We ran PBEsol on lithium solute at the Σ5 (210)[001] coincidence-site-lattice symmetric tilt boundary in bcc molybdenum (area per solute atom of 0.89 nm²) (remark: the same calculation in r2SCAN missed its lab check) and found that its segregation energy from a substitutional site in bulk Mo (negative if bound) (most stable site) is -0.44 eV. We ran r2SCAN on Ru at the Mo/TaN coincidence phase boundary, (110) plane of Mo against the Ta-terminated (0001) plane of WC-type TaN (1.05 nm² of interface per solute atom, surface cell ratio 15:14, relative rotation 0.4°, residual TaN strain 1.4% / -0.7%) (remark: not checked against measurements; an idealized interface, with no sites tried inside the TaN) and found that its segregation energy from a substitutional site in bulk Mo (negative if bound) (most stable site) is -0.60 eV. We ran r2SCAN on gallium at the coincidence-lattice interface of molybdenum (110) with the nitrogen-terminated (111) face of TiN (substituting at the Mo site of greatest compression, areal density one solute per 0.98 nm², 14:13 cell matching, rotation angle 0.8°, TiN in-plane strains of 0.2% and -2.7%) (remark: not checked against measurements; an idealized interface, with no sites tried inside the TiN) and found that its segregation energy from a substitutional site in bulk Mo (negative if bound) is 1.25 eV. When Cu at the Mo(110)/bilayer graphene coincidence interface (one solute atom per 1.12 nm², matched at 16:22 surface cells, rotated by 6.2°, graphene strained by -0.1% and -2.6%) is calculated with rev-vdW-DF2 (remark: not checked against measurements; an idealized interface, with no sites tried inside the graphene), the segregation energy from a substitutional site in bulk Mo (negative if bound) (most stable site) is -0.93 eV.